DFT results

According to r²SCAN, Ag6Pd2Sn3Sb [Pmm2, #25] (remark: doubtful: it includes the strain energy of another functional's geometry) has a heat of formation of 0.19 eV atom⁻¹.